Computed values

Al2 B6 Cu1 [No. 12]; PBE; density of states within about 0.2 eV of the Fermi energy: 0.182 states/eV per atom
Sn1 Te6 Ti1 W1 [No. 8]; PBE; density of states within about 0.2 eV of the Fermi energy: 0.506 states/eV per atom
Au1 Cd1 Ge2 Sc2 [No. 25]; rSCAN; density of states within about 0.2 eV of the Fermi energy: 0.464 states/eV per atom
gamma''-FeN, at a pressure of 6 GPa; PBE (remark: doubtful); density of states within about 0.2 eV of the Fermi energy: 0.650 states/eV per atom; average Fermi velocity: 3.651 10⁵ m/s
rock-salt HfN [Fm-3m]; PBE; density of states within about 0.2 eV of the Fermi energy: 0.299 states/eV per atom; average Fermi velocity: 11.00 10⁵ m/s
TaSiC2 [P63mc], +3% uniaxial strain along [1-100]; TPSS; density of states within about 0.2 eV of the Fermi energy: 0.347 states/eV per atom
Nb1 Ta1 Te4, 2D form; PBEsol; density of states within about 0.2 eV of the Fermi energy: 0.960 states/eV per atom
Fe4SeTe3 [P4mm]; r2SCAN+rVV10; density of states within about 0.2 eV of the Fermi energy: 0.558 states/eV per atom; DOS spin polarization near EF: 32.07 %; largest single-site spin moment (m_max): 2.559 μ_B